DFT results

PBEsol predicts that the Au2 Cu8 Ge1 (110) surface in C2/m (9.6 Å thick film) has a specific surface energy of 1.49 J m-2.